DFT results

RPBE run on Hf₃Sc₂N₄ (space group P-3m1, #164), (10-13) slab finished: adsorption energy of H by RPBE = -1.29 eV
RPBE run on Ti₃HfN₂ (space group Amm2, #38), (010) slab (remark: on (010), with the saddle 1.37 eV below the gas) finished: barrier to splitting gaseous CO in RPBE = 0.00 eV
rev-vdW-DF2 run on GaPdBa₂ (space group R3m, #160) finished: density = 5.04 g/cm³, energy above competing phases = 6 meV/atom, states at Fermi level = 1.10 per eV per atom
DFT-r2SCAN run on NbCaO₄ (space group P-1, #2) finished: volume = 14.1 Å³ per atom
DFT-PBEsol run on Pd₇B₃ (space group P6₃mc, #186), (0001) slab finished: surface energy = 1.78 J/m²
r2SCAN+U run on MnBaB₂O₅ (space group P2₁/c, #14) finished: density = 4.17 g/cm³, energy above competing phases = -10 meV/atom
DFT-r2SCAN run on Ag₃RbSb₂ (space group C2/m, #12), (001) slab (remark: perhaps lowered by a distortion) finished: surface energy = 0.36 J/m²
G0W0 with the Bethe-Salpeter equation (from r2SCAN) run on RbK₃Se₂O₆ (space group P-3, #147) (remark: estimated for the indirect exciton, with the direct one at 5.56 eV) finished: calculated optical gap by G0W0 and the Bethe-Salpeter equation = 5.30 eV
r2SCAN+rVV10 run on La₄Sb₂Te (space group I-42d, #122) finished: elongation of the equilibrium shape = 1, flatness of the equilibrium shape = 1.03, mean surface energy of the equilibrium shape = 1.00 J/m², formation energy of a 5 nm particle = -1.173 eV per atom, sphericity of the equilibrium shape = 0.98
DFT-HSE06 run on ScLa₃O₆ (space group Ia-3, #206) finished: calculated least direct gap = 4.21 eV, calculated band gap with spin-orbit coupling = 3.96 eV, density = 5.60 g/cm³, energy above competing phases = 108 meV/atom
DFT-r2SCAN run on RhNiSi₂ (space group Pmc2₁, #26) finished: volume = 12.9 Å³ per atom
DD-r2SCANH run on BN (space group P63/mmc) finished: calculated band gap = 6.08 eV [expt.: band gap 5.9 eV (h-BN, approximate)]
r2SCAN+rVV10, against HSE06's band edges run on CdMg₄Se₅ (space group P3m1, #156), P replacing Se (PSe) finished: defect's acceptor level, above the valence-band top = 1.03 eV, defect's deepest level, from the nearer band edge = 1.03 eV, peak of the defect's emission = 1.23 eV, defect's classical barrier to capture = 1.06 eV
DFT-r2SCAN run on SnS₂ (tin disulfide) (space group Fd-3m, #227), (311) slab finished: surface energy = 0.41 J/m²
DFT-PBEsol run on Ti₄ZrN₆ (space group Cmcm, #63) finished: shear modulus = 170 GPa, Young's modulus = 420 GPa
DFT-r2SCAN run on AlInAg₂O₄ (space group P-3m1, #164) finished: density = 6.82 g/cm³, energy above competing phases = 96 meV/atom, cohesive energy = 4.50 eV/atom
r2SCAN+rVV10 run on In₂Bi₂Se₅ (space group P3m1, #156) finished: volume = 29.4 Å³ per atom
DFT-r2SCAN run on In₄CuLi (space group I422, #97), (101) slab finished: surface energy = 0.52 J/m²
r2SCAN+rVV10 run on SnRhCuS₄ (space group Imma, #74) finished: shear modulus = 48 GPa, Young's modulus = 125 GPa
DFT-r2SCAN run on Al₂Ni₇Mg₂Pr (space group R-3m, #166), (01-12) slab, spin-restricted finished: surface energy = 1.64 J/m²
DFT-r2SCAN run on MAX-phase GaTa₂C, H in an interstitial position (Hᵢ) finished: binding energy of one added H atom = -0.44 eV, volume that one added H atom takes up = 1.5 Å³, change of the cell's net moment with one H atom added = 0.00 μB
B3LYP run on Al₁₆Cu₁₅LiSe₂₄S₈ (space group P1, #1) finished: net moment = 0.00 μB per atom
DFT-r2SCAN run on Hf3MnFe8 (space group R3m) finished: calculated band gap = 0.00 eV
DFT-r2SCAN run on Zn₄Ir₂Ac (space group P4₂/mnm, #136), (100) slab finished: work function = 2.73 eV